DFT results

α-cristobalite SiO$_{2}$(101) slab bearing 4.9 single silanols (≡Si-OH) per square nanometer of surface, band of the O-H stretch of hydrogen-bonded OH bonded to Si (one mode per cell) at the reacting site before the step O-MoCl3(OH)* + H2O → O-MoCl2(OH)2* + HCl (earlier: MoCl5 binds at O-H and loses Cl as HCl, then H2O replaces the grafted group's Cl with OH, releasing HCl), computational cell 1.6 nm² in area by r2SCAN+rVV10 (remark: such values missed their lab check in r2SCAN+rVV10) → harmonic wavenumber 3649 cm-1, harmonic wavenumber with D in place of H 2658 cm-1